When a single N adatom on bare RuO2(110) is calculated with RPBE (remark: the same calculation in r2SCAN+rVV10 missed its lab check on barriers; the adatom is metastable, as it's lower once it enters or rearranges the surface; the slab's magnetism may be an artefact), the lowest hopping diffusion barrier is 1.444 eV and the activation energy for adatom hopping in the second easiest direction is 1.643 eV.
We ran r²SCAN+rVV10 on SF4 adsorbed on bare monoclinic ZrO2(-111) (coverage 0.75 per nm², reacted: split into SF3 (on O and Zr) and F (on Zr), 1 S-F bond opened) (remark: not checked against measurements; other products may be lower) and found that its reaction energy for chemisorption from the gas, with reaction at the surface (negative = exothermic) is -3.04 eV.
When a defect pair of substitutional selenium and substitutional arsenic in diamond cubic silicon (energetically preferred configuration in each charge state) is calculated with HSE, the change in charged-state formation energy at E_F = VBM, q = +1, hydrostatic ΔV/V = -1.5% is 77 meV, the change in charged-state formation energy at E_F = VBM, q = +1, hydrostatic ΔV/V = +1.5% is -79 meV, the formation energy relative to the unstrained crystal at -2% biaxial strain in the (001) plane, most stable orientation, defect charge +1, Fermi energy at the valence band edge is 197 meV, the formation energy relative to the unstrained crystal at +2% biaxial strain in the (001) plane, most stable orientation, defect charge +1, Fermi energy at the valence band edge is 10 meV, the ΔE_form (-1% strain, uniaxial stress ∥ [110], q = +1, E_F at VBM, most stable orientation) is 56 meV and the ΔE_form (+1% strain, uniaxial stress ∥ [110], q = +1, E_F at VBM, most stable orientation) is -42 meV.
When an O vacancy with added F near the interface of amorphous ZrO2 on amorphous Al2O3 (0.1 Å into the amorphous Al2O3 from interface 1) is calculated with HSE (remark: one site in one model), the M_tot (spin) for charge state -1 is 0.00 μB, the nearest-neighbour distance of the F atom (F–Al), q = -1 is 1.797 Å and the intrinsic atomic orbital (IAO) partial charge of F in charge state -1 is -0.52 e.
When a surface W atom (bonded to 10 W, and to Si and Cl of the adsorbate; 0.1 Å above the adsorbate-free surface's top heavy atom) beside reacted SiCl2 (split into ClSi (on W) and Cl (on W)) on bare W(110) slab (θ = 0.88 nm⁻²) is calculated with RPBE ΔSCF on r²SCAN+rVV10 geometries (remark: its lab check passed, but had no case like this; other products may be lower), the W 4f7/2 core-level binding energy relative to E_F (calibrated against one experimental peak) is 31.21 eV and the ΔBE(W 4f7/2) vs. the substrate peak is -0.18 eV.
When an adlayer of Cp on Al-terminated Ni2Al3(10-11) (in-plane cell area 1.93 nm²) is calculated with rev-vdW-DF2 (remark: not checked against measurements), the average formation energy per adsorbate at a coverage of 0.5 nm⁻², relative to gas-phase CH4 and H2 is 4.32 eV, the average formation energy per adsorbate at a coverage of 1.0 nm⁻², relative to gas-phase CH4 and H2 is 4.40 eV, the average formation energy per adsorbate at a coverage of 1.6 nm⁻², relative to gas-phase CH4 and H2 is 4.47 eV, the average formation energy per adsorbate at a coverage of 2.1 nm⁻², relative to gas-phase CH4 and H2 is 4.52 eV, the average formation energy per adsorbate at a coverage of 2.6 nm⁻², relative to gas-phase CH4 and H2 is 4.65 eV and the average formation energy per adsorbate at a coverage of 3.1 nm⁻², relative to gas-phase CH4 and H2 is 4.75 eV.
We ran B3LYP-D4/C-PCM on TS2 (ScF2(H2O)-NHSc(OH)2(H2O) + HF, Sc–N cleavage, ScN cluster model, aq.) (3 further explicit waters, etchant at 1 mol/L, a path on which the metal first binds the new group; at this point: Sc-N breaks and H transfer) and found that its r(Sc–N_leaving) is 2.867 Å and its magnitude of the imaginary frequency ν‡ is 165 cm^-1.
When the aqueous [Co(C5HF6O2)(H2O)4]⁺ ion (octahedral, quartet, ligand bound by 2 carbonyl O; ligand, in any protonation state: hexafluoroacetylacetonate) is calculated with B3LYP-D4/C-PCM with no outer waters, the bond length between cobalt and the ligand's carbonyl O is 2.060 Å, the shortest Co–O_w bond distance is 2.119 Å and the Co–H2O bond length (max) is 2.143 Å.
We ran HSE on Hg on Hf's site in monoclinic HfO2 (space group P21/c) (charge -3, spin 1/2, about C1 symmetry, nucleus: Hf with 7 O at 2.06 to 2.21 Å, 3.89 Å from the atom with the most spin) (remark: this charge is never the stable one; the isotropic part lacks core polarization) and found that its A_iso(¹⁷⁷Hf) is 6.60 MHz and its ¹⁷⁷Hf anisotropic hyperfine parameter b (A∥ = a + 2b) is 0.67 MHz.
When polar orthorhombic (Pca21) Hf0.75Zr0.25O2 with Mg on 3.12% of the cation sites and compensating vacancies on 1.56% of the O sites (stress-free, one quasi-random Hf23Zr8MgO63 cell, uniform polarization reversal with the polar and spacer layers swapping roles) is calculated with r²SCAN (remark: not checked against measurements), the E_reversed − E_initial (dopants fixed in place) is 18.6 meV per formula unit and the ferroelectric polarization P_s along c, half of the total reversal 2P_s is 48.5 μC/cm².
When the ligand transfer F* + SOCl2 → Cl* + SOFCl, which hands Cl to a top In atom (originally bonded to 3 O and 3 F) on fluorine-terminated bixbyite-type In2O3(111) with a F surface density of 3.4 nm⁻² (surface area of 1.78 nm² per cell) is calculated with transition-state theory on rev-vdW-DF2//r²SCAN+rVV10 (remark: r2SCAN+rVV10 missed its lab check on barriers; a higher saddle may lie on the way; the barrier may be largely the molecule's release from another site; the products lie above the transition state; the reagent may bind far more strongly at the surface's O), the log10 of the rate constant (s⁻¹) from the adsorbed state at 150 °C is -2.4, the log10 of the rate constant (s⁻¹) from the adsorbed state at 250 °C is 0.4 and the log10 of the rate constant (s⁻¹) from the adsorbed state at 350 °C is 2.4.
When the reaction Ir(EtCp)(cod)* → Ir(cyclo[C(CHCH3)CHCHCHCH])(cod)* + H* on Ir(211) precovered with 7.7 O per nm² (1.82 nm² cell, cod: 1,5-cyclooctadiene) is calculated with harmonic transition-state theory on optB88-vdW//rev-vdW-DF2 (remark: the same calculation in rev-vdW-DF2 missed its lab check on clean surfaces' barriers; any barrier to entering the layer is left out; may be too fast, as any rise to the separated fragments isn't counted), the log10 of the reactive uptake coefficient at 300 °C, excluding site blocking by the layer is 0.0.